Calculated properties

Cu<sub>6</sub>Zn<sub>5</sub>Ge (space group P2/m, no. 10), neutral missing Cu atom (V<sub>Cu</sub>) (next to 4 Cu, 2 Ge and 6 Zn), 24-atom cell by hybrid DFT (HSE06) → electronic density of states near the Fermi level (within about 0.4 eV) 0.210 states/eV per atom
Ta<sub>4</sub>Se<sub>3</sub>S<sub>5</sub> (space group Cm, no. 8) by DFT (LDA) → electronic density of states near the Fermi level (within about 0.4 eV) 0.470 states/eV per atom
RuCoCu2Al6 (space group P3m1), neutral Cu vacancy (next to 8 Al and 3 Co), 30-atom cell by DFT (PBEsol) → electronic density of states near the Fermi level (within about 0.4 eV) 0.402 states/eV per atom
Cu<sub>3</sub>Al (space group I4/mmm, no. 139), Pd dopant on a Cu site (Pd<sub>Cu</sub>) (site 2 of 2), 6.67% Pd by r2SCAN+rVV10 → electronic density of states near the Fermi level (within about 0.4 eV) 0.295 states/eV per atom
Ir<sub>4</sub>Ni<sub>5</sub> (space group I4/mmm, no. 139) by DFT (PBEsol) → electronic density of states near the Fermi level (within about 0.4 eV) 1.454 states/eV per atom
ScPd<sub>2</sub>Ag (space group P4/mmm, no. 123) by DFT (LDA) (remark: doubtful: the average over energy may be far from the value at the Fermi level itself, and can even change the other way) → electronic density of states near the Fermi level (within about 0.4 eV) 0.582 states/eV per atom
1T-SiTe2 (space group P-3m1), Au substituting for Si, 5.56% Au by hybrid DFT (HSE06) → electronic density of states near the Fermi level (within about 0.4 eV) 0.316 states/eV per atom
Fe<sub>4</sub>Co<sub>2</sub>SnSi (space group P-4m2, no. 115) by DFT (PBEsol) → electronic density of states near the Fermi level (within about 0.4 eV) 0.736 states/eV per atom, spin polarisation of the electronic states near the Fermi level -15.88 %, Voigt–Reuss–Hill shear modulus 84.99 GPa, VRH-averaged elastic modulus E 225.3 GPa, elastic stiffness c11 359.9 GPa, elastic stiffness c12 95.56 GPa
Mg2RhGa (space group P63/mmc), Al substituting for Ga, 1 in 8 by optB88-vdW → electronic density of states near the Fermi level (within about 0.4 eV) 0.500 states/eV per atom
ZrNbCN (space group Pmm2, no. 25), O dopant on a N site (O<sub>N</sub>) (next to 4 Nb and 2 Zr), 1 in 8 by hybrid DFT (HSE06) → electronic density of states near the Fermi level (within about 0.4 eV) 0.223 states/eV per atom
LaY<sub>2</sub>Ga<sub>6</sub> (space group P-31m, no. 162), neutral missing Ga atom (V<sub>Ga</sub>), 27-atom cell by DFT (LDA) → electronic density of states near the Fermi level (within about 0.4 eV) 0.550 states/eV per atom
BiSbAs2 (space group R3m), Sn substituting for Sb, 1 in 7 by HISS → electronic density of states near the Fermi level (within about 0.4 eV) 0.122 states/eV per atom
Ta<sub>5</sub>WAl<sub>2</sub>C<sub>4</sub> (space group P-3m1, no. 164), neutral B at an interstitial site (B<sub>i</sub>), 48-atom cell by DFT (r2SCAN) → electronic density of states near the Fermi level (within about 0.4 eV) 0.311 states/eV per atom
Sc<sub>10</sub>Ga<sub>3</sub>As<sub>3</sub> (space group P-62m, no. 189), Ti dopant on a Sc site (Ti<sub>Sc</sub>) (next to 3 As, 3 Ga and 2 Sc), 5% Ti by HISS (remark: doubtful: the average over energy may be far from the value at the Fermi level itself, and can even change the other way) → electronic density of states near the Fermi level (within about 0.4 eV) 0.417 states/eV per atom
Mo₅RuIrAl (space group Pmm2, No. 25), neutral molybdenum vacancy (V_Mo) (site 1 of 3), supercell size: 32 atoms by HISS → electronic density of states near the Fermi level (within about 0.4 eV) 0.511 states/eV per atom
Ti<sub>4</sub>V<sub>3</sub>C<sub>3</sub>N<sub>4</sub> (space group R3m, no. 160), Mn dopant on a vanadium site (Mn<sub>V</sub>) (site 3 of 3), 16.7% Mn by DFT (PBEsol) → electronic density of states near the Fermi level (within about 0.4 eV) 0.479 states/eV per atom, spin polarisation of the electronic states near the Fermi level -4.12 %, net magnetic moment of the simulation cell (spin only) 2.209 μB, largest atomic spin magnetic moment 1.946 μB
MgFeCr<sub>4</sub>O<sub>8</sub> (space group Imm2, no. 44) by DFT (PBEsol) → electronic density of states near the Fermi level (within about 0.4 eV) 0.231 states/eV per atom, spin polarisation of the electronic states near the Fermi level -98.14 %, largest atomic spin magnetic moment 3.175 μB
HfTiNi<sub>2</sub>Cu<sub>2</sub>Ga<sub>2</sub> (space group P-4m2, no. 115) by SG4 → electronic density of states near the Fermi level (within about 0.4 eV) 0.450 states/eV per atom
Y<sub>3</sub>ScAl<sub>4</sub> (space group Im-3m, no. 229) by DFT (LDA) → electronic density of states near the Fermi level (within about 0.4 eV) 0.499 states/eV per atom
Ni3Ti-type TiPd<sub>3</sub>, Au dopant on a Pd site (Au<sub>Pd</sub>) (site 1 of 2), 8.33% Au by optB88-vdW → electronic density of states near the Fermi level (within about 0.4 eV) 0.706 states/eV per atom
Nb<sub>2</sub>GaC MAX phase (space group P6<sub>3</sub>/mmc, no. 194), Cd dopant on a Ga site (Cd<sub>Ga</sub>), 1 in 8 by DFT (r2SCAN) → electronic density of states near the Fermi level (within about 0.4 eV) 0.390 states/eV per atom
Sc2HfZn6 (space group P6/mmm) by hybrid DFT (HSE06) → electronic density of states near the Fermi level (within about 0.4 eV) 0.514 states/eV per atom
CoSn<sub>2</sub> (space group I4/mcm, no. 140), Zn dopant on a Co site (Zn<sub>Co</sub>), 1 in 8 by DFT (r2SCAN) → electronic density of states near the Fermi level (within about 0.4 eV) 0.490 states/eV per atom
HfPdSb (space group Pnma, no. 62), Cd dopant on a Sb site (Cd<sub>Sb</sub>), 1 in 8 by TM → electronic density of states near the Fermi level (within about 0.4 eV) 0.436 states/eV per atom